Calculated properties

r2SCAN+rVV10 gives Pb3CdI2Cl6 [C2/m] a ΔEf of -1.19 eV per atom.